porous OSG (SiCOH) network of composition Si₂₇C₁₈O₄₅H₅₄ with three Si atoms for every two methyl groups, reaction Si-CH3 + H2O → Si-OH + CH4 of one molecule with one Si-CH3 bond, TS at a single typical site (before reaction: bond length 1.84 Å, Si under attack with 3 O and 1 C neighbors, departing C with 3 H and 1 Si at 110°, 111° and 111° to the bond)
functional: r2SCAN+rVV10
remark: the glass is a bond-switching model
imag. freq. (rest of host fixed): 1043 1/cm
distance between the attacked Si and the leaving C: 2.17 angstrom
d(Si–O) between the attacked atom and the O from the molecule: 1.87 angstrom
O–H distance (O from the molecule, H the transferred atom): 1.27 angstrom
C(leaving)–H(transferred) distance: 1.32 angstrom

the gas-phase dissociative electron attachment e⁻ + 4-MeC6H4NH2 → C7H7⁻ (SMILES Cc1cc[c]cc1) + NH2, parent molecule: 4-methylaniline
functional: B2GP-PLYP-D3(BJ)//ωB97X-D3(BJ)
remark: not checked against measurements
thermochemical reaction threshold ΔE(0 K): 3.40 eV

gas-phase reaction TaH2 → TaH + H
functional: PBE0-D3(BJ)
remark: not checked against measurements; spin-orbit coupling is treated only roughly; a ground state's spin is unsure
bond dissociation enthalpy (BDE) at 298 K: 308.9 kJ mol⁻¹
molar reaction entropy Δ_rS_m at 298 K and 1 bar: 87 J/(mol K)

CH₂CH adsorbed on the Ni/Si termination of NiSi(111)
functional: optB88-vdW//rev-vdW-DF2
remark: the same calculation in rev-vdW-DF2 missed its lab check
ΔEf [CH₄(g)/H₂(g) reference]: 0.85 eV

hydroxylated (0001) slab of wurtzite ZnO (bridging OH: 5.6 nm⁻²), C atom (bonded to N and 2 C) of intact adsorbed aniline, surface concentration Γ = 0.92 nm⁻²
functional: r2SCAN ΔSCF on r2SCAN+rVV10 geometries
remark: not checked against measurements; the slab has an unscreened polarization field; a bond of the surface opens
C 1s XPS chemical shift with respect to aniline in the gas phase (C bonded to N and 2 C): -1.57 eV
initial-state part of the C 1s shift (relative to C bonded to N and 2 C in gaseous aniline): -0.09 eV
final-state (screening) part of the C 1s shift (relative to C bonded to N and 2 C in gaseous aniline): -1.48 eV

isolated neutral Al–Mn atom pair, lowest-lying state found, central collision (b = 0), energy in the centre-of-mass frame
functional: scalar-relativistic PBE0
remark: not checked against measurements
distance of closest approach r0 at E = 1000 eV: 0.435 angstrom
distance of closest approach r0 at E = 3000 eV: 0.2866 angstrom

InP (F4̄3m, no. 216), substitutional B on the In site at the P core of the Lomer edge dislocation, Burgers vector 1/2⟨110⟩, line along ⟨110⟩, glide plane (001), core structure: 5/7 ring, one defect per 16.7 Å of line
functional: r²SCAN
remark: this method missed its lab check in Si; the crystal between the cell's cores is strongly sheared
segregation energy to the dislocation for charge state 0, sign chosen so that positive means attraction: 1.47 eV

AlH(CH₃)₂Br* → AlH(CH₃)Br* + CH₃* on the Al-terminated γ-TiAl (110) surface
functional: r2SCAN+rVV10//rev-vdW-DF2
remark: this method puts whole depositions too far uphill; a bond is so stretched that an adsorbate may be little more than its pieces; the slab's lower magnetic state isn't used
ΔE_rxn (species adsorbed separately): 0.15 eV

CH₂CHI* on Cu(111)
functional: detailed balance with unit sticking on r2SCAN+rVV10//rev-vdW-DF2
remark: the same calculation in rev-vdW-DF2 missed its lab check on binding energies
log10 of the rate constant for desorption in s⁻¹ at 200 °C: 8.2
log10 of the rate constant for desorption in s⁻¹ at 300 °C: 9.5
log10 of the rate constant for desorption in s⁻¹ at 400 °C: 10.4

H at an interstitial site in amorphous In-Ga-Zn oxide (In:Ga:Zn = 2:2:1 at. ratio)
functional: HISS
remark: a learned potential made the glass; not checked against measurements; some of its traps are shallow in r2SCAN, and may ionise in a larger cell
spread (1σ) of the +1/-1 defect transition level over sites: 0.25 eV
standard deviation over sites of the transition level ε(+1/-1), including any exothermic hop at each charge: 0.25 eV

F-terminated Si₀.₅Ge₀.₅(100)-(2×1) with one F per dimer atom, etch step (*Si)SiF3 → *SiF + SiF2(g) (SiF2 leaving; once the site has reacted with 2 F2), at the Si that starts bonded to F at 1.56, F at 1.58, F at 1.59 and Si at 2.34 Å, whose 1.59 Å bond breaks, whose 2.34 Å bond breaks, 1.22 nm² cell
functional: HSE06-D3(BJ)//r2SCAN+rVV10
remark: its k-points omit Γ, so the gap may be too wide; may include the relief of strain in an etched pit; one random arrangement of the alloy
calculated gap between the highest occupied and lowest unoccupied levels of the thin slab, surface states included, after the step and loss of any gaseous product: 2.06 eV
E_HOMO − E_vac of the slab (after the step, any gaseous product desorbed): -7.48 eV
position of the slab's lowest empty electronic level after the step and loss of any gaseous product (vacuum level set to zero): -5.42 eV

aqueous-phase conversion of H₃PO₄ and SiF₃(OB(OH)₂) to SiF₃(OP(O)(OH)₂) and B(OH)₃, 1 M in pure H2O, no dissociation, no explicit solvent waters
functional: ωB97M-V/C-PCM//B3LYP-D4
remark: checked against only a few measurements
change in Gibbs energy on reaction at 25 °C: 11.2 kJ mol⁻¹

the aqueous cleavage of the Si-N bond of Si(OPO(OH)2)(OH)2-NHSiH3 (a cluster model of nitride in phosphoric acid) by HF with H3O⁺, 3 further explicit waters, etchant at 1 mol/L, its parts already together, associative path
functional: ωB97M-V/SMD//B3LYP-D4
remark: this method missed its lab check
G_rel of the reactant complex (RC) at 25 °C, with the infinitely separated reactants set to zero: 1.3 kJ mol⁻¹
relative Gibbs energy of TS1 (Si-F bond forming and H transfer, 25 °C, separated reactants taken as zero): 3.0 kJ mol⁻¹
free energy ΔG of the reaction intermediate referenced to infinitely separated reactants (adduct, 25 °C): -44.8 kJ mol⁻¹
relative free energy of TS2 at 25 °C (Si-N cleavage, separated reactants taken as zero): -29.0 kJ mol⁻¹
product-complex free energy at 25 °C, referenced to the free reactants: -88.6 kJ mol⁻¹

free-standing brookite TiO₂(001) slab with 6 cation layers, indices referred to a 9.2 × 5.4 × 5.1 Å cell, 2 O adsorbed as peroxide per 50 Å² surface cell on each side
functional: one-shot HSE06 on r2SCAN+rVV10 orbitals and geometries
remark: not checked against measurements; one-shot gaps come out too wide in this compound; the k-mesh can miss a band edge
electron affinity Eea of the termination with the higher vacuum energy, using the bulk conduction band edge: 4.19 eV
electron affinity χ of the lower-E_vac face, referenced to the bulk conduction band minimum: 4.11 eV

gas-phase dissociative electron attachment e⁻ + AlMe(CF3) → AlMe + CF3⁻
functional: B2GP-PLYP-D3(BJ)//ωB97X-D3(BJ)
remark: not checked against measurements
thermochemical reaction threshold ΔE(0 K): 0.19 eV

near-interfacial V_O defect with one H atom added, a-SiO₂ on a-InGaZnO₄, at a depth of 1.3 Å in amorphous InGaZnO₄ from interface 1
functional: HISS
remark: one site in one model; a lower structure may be missing; the passivant doesn't stay bonded at the defect; includes a wider rearrangement of the stack; not checked against measurements
binding energy of H relative to a free H atom (positive if bound), charge state +2 before and after binding: 2.21 eV
binding energy of H relative to a free H atom (positive if bound), Fermi level at the VBM of amorphous InGaZnO₄: 6.12 eV
H binding energy with EF at midgap of a-InGaZnO₄ (free-atom reference, positive = bound): 4.34 eV

O vacancy near the interface of monoclinic-phase HfO₂(001) on an amorphous SiO₂ layer, 0.2 Å into the monoclinic HfO2 from interface 1, total charge +1, reaction: H in the O vacancy → the vacancy + H on a nearby anion
functional: r²SCAN
remark: one path at one site in one model; a route with other bond changes is lower; only H's modes are counted; not checked against measurements
zero-point vibrational energy (ZPVE) correction to the forward barrier height, with H: -0.077 eV
zero-point energy contribution to the forward reaction barrier for deuterium: -0.054 eV
ZPE(transition state) − ZPE(final state) for hydrogen: -0.141 eV
ZPE(transition state) − ZPE(final state) for deuterium: -0.100 eV
reaction ZPE change, products minus reactants, with ¹H: 0.064 eV
reaction ZPE change, products minus reactants, with D: 0.046 eV

La-doped wurtzite AlN (8.33% of cations replaced), dopants in full columns along [0001], stress-free conditions, Al₄₄La₄N₄₈ computational cell, 48 formula units reversing polarization by the lowest-barrier unconstrained path located
functional: r2SCAN+rVV10
volume per cation at the transition state: 22.58 Å³
saddle-point c/a ratio: 1.633
calculated bandgap (at the transition state): 3.3 eV

WNiP₂ (P6₃/mmc, no. 194)
functional: r2SCAN + Boltzmann transport with electron-phonon scattering
remark: this method missed its lab check
electron-phonon resistivity at 295 K along [100]: 23.2 μΩ-cm
ρph along the c axis at 295 K: 20.9 μΩ-cm
phonon-limited ρ (295 K, from direction-averaged σ): 22.4 μΩ-cm
carrier mean free path of the electrons at 295 K, as the ρλ product over the electron-phonon resistivity: 9.45 nm

wurtzite AlN with Lu on 25% of the cation sites, stress-free, one quasi-random Al36Lu12N48 cell, uniform polarization reversal through the layered hexagonal structure
functional: GGA-PBEsol
remark: not checked against measurements
switching barrier Eb: 152.4 meV per formula unit
energy of the polarization-reversed state with respect to the starting state, for a fixed dopant arrangement: 6.9 meV per formula unit
Ps = ΔP/2 along the c axis: 114.1 μC/cm2

Al6Re (Cmcm), Al-Re divacancy
functional: GGA-PBEsol
remark: the same calculation in r2SCAN missed its lab check on diffusion in compounds; a lower path may exist; may depend on the cell's size
activation energy for migration along [001]: 2.79 eV
c-axis diffusion activation energy Q, E_f + Em, stoichiometric composition at 300 °C: 4.73 eV

3C-SiC (F-43m) with B on 3.7% of the C sites (1.8×10²¹ cm⁻³), periodic array of neutral dopants, at the undoped r2SCAN lattice, no spin-orbit coupling
functional: LAK on r2SCAN geometries
remark: not checked against measurements; its carriers are neither clearly free nor bound; the valence band edge is ill-defined
calculated average position of the spin-majority impurity-derived gap band with respect to the valence band top: 0.14 eV
calculated low-energy edge of the spin-majority impurity band (IB) in the forbidden gap, measured from the VB top: -0.02 eV
calculated in-gap IB maximum, E_max − Ev (majority spin): 0.35 eV
in-gap impurity band filling (majority spin): 92 %
degree of localisation on B of the majority-spin impurity band in the gap: 17 %
contribution of the atoms neighboring B to the majority-spin in-gap impurity band: 17 %

SiCl₃I* → SiCl₃* + I* on the Si-terminated CoSi₂(111) surface
functional: harmonic transition-state theory on r2SCAN+rVV10//rev-vdW-DF2
remark: the same calculation in rev-vdW-DF2 missed its lab check on barriers
log10(kf/s⁻¹) at 200 °C: 7.7
log10(kf/s⁻¹) at 300 °C: 8.6
log10(kf/s⁻¹) at 400 °C: 9.2
lg(k_rev/s⁻¹) at 300 °C, site-normalised, unit coverages: -5.3
log10 of the probability of reaction per surface impingement from the gas at 300 °C: -4.2

bare Pt(111), reaction Ru(tmm)(CO)3 → Ru(tmm)(CO)2* + CO* (Ru(tmm)(CO)3 = tricarbonyl(trimethylenemethane)ruthenium) at a full inhibitor layer of trimethoxy(propyl)silane (bound by Si(nPr)(OMe)3 → SiC6H15O3* + ½ H2; 1.8 per nm²), less one molecule per cell,, 1.67 nm² cell, gas at 10 Pa
functional: transition-state theory on rev-vdW-DF2//r2SCAN+rVV10
remark: not checked against measurements; with estimated vibrations
activation energy for reaction out of the adsorbed state from the Arrhenius equation at 250 °C: 0.37 eV
log10 of the rate constant from the adsorbed state in s⁻¹ at 250 °C: 9.5
log10 of the backward rate constant (s⁻¹) at 250 °C: 9.5
log10 of forward reaction events per site per second at 250 °C, disregarding the reverse reaction: 4.2